Simulation summary

SCAN gives Ti2Sn (P63/mmc) (at 2.5 GPa) (remark: doubtful) a density of states N(E) averaged over approximately E$_F$ ± 0.2 eV of 0.422 states/eV per atom.

revPBE predicts that TiW (Cmmm) (+2% biaxial strain in the (001) plane) has a density of states N(E) averaged over approximately E$_F$ ± 0.2 eV of 1.387 states/eV per atom, a mean Fermi velocity ⟨v$_F$⟩ of 3.918 10⁵ m/s, a strain energy E$_s$ of 11.19 meV per atom and an average in-plane stress (tensile positive) of 5.234 GPa.

PBE gives LuS (F$\bar{4}$3m) a density of states N(E) averaged over approximately E$_F$ ± 0.2 eV of 0.467 states/eV per atom and a mean Fermi velocity ⟨v$_F$⟩ of 6.166 10⁵ m/s.

PBEsol predicts that Sn (P6$_3$/mmc) (+1.6% biaxial strain parallel to (11$\bar{2}$0)) has a density of states N(E) averaged over approximately E$_F$ ± 0.2 eV of 0.060 states/eV per atom, a strain energy E$_s$ of 4.509 meV per atom and an average in-plane stress (tensile positive) of 1.232 GPa.

r2SCAN predicts that CsCl-type HgLi (using the LiIn cell parameters) has a density of states N(E) averaged over approximately E$_F$ ± 0.2 eV of 0.306 states/eV per atom and a mean Fermi velocity ⟨v$_F$⟩ of 11.91 10⁵ m/s.

revPBE gives CFeV (P3m1) (+1.6% strain applied along the [0001] axis) a density of states N(E) averaged over approximately E$_F$ ± 0.2 eV of 0.918 states/eV per atom, a mean Fermi velocity ⟨v$_F$⟩ of 2.238 10⁵ m/s, a degree of spin polarisation around E$_F$ of 20.54 %, a maximum atom-resolved spin moment of 1.370 μB, a strain energy E$_s$ of 2.120 meV per atom and a tension-positive uniaxial stress of 4.331 GPa.

PBEsol gives Cu$_4$Pt (Immm) (under biaxial strain of +2.4% in the (001) plane, other dimensions fixed) a density of states N(E) averaged over approximately E$_F$ ± 0.2 eV of 0.369 states/eV per atom, a strain energy E$_s$ of 16.57 meV per atom and an average in-plane stress (tensile positive) of 8.509 GPa.

WC predicts that LiNiO$_2$ (C2/m) (remark: doubtful) has a density of states N(E) averaged over approximately E$_F$ ± 0.2 eV of 0.211 states/eV per atom and a degree of spin polarisation around E$_F$ of 98.94 %.